1. amorphous Ga-Zn mixed oxide with a molar Ga-to-Zn ratio of 1:5, Zn atom (bonded to 4 O; 3.98 Å from the defect) at interstitial H (charge -1; as H on metal; nearest metals Zn at 1.5 Å, Zn at 2.0 Å, Zn at 2.7 Å, Zn at 2.8 Å and Zn at 3.0 Å): LAK on r²SCAN geometries (remark: such values missed their lab check; a learned potential made the glass; usually not the lowest form at this charge) quadrupole coupling C_Q of ⁶⁷Zn 24.4 MHz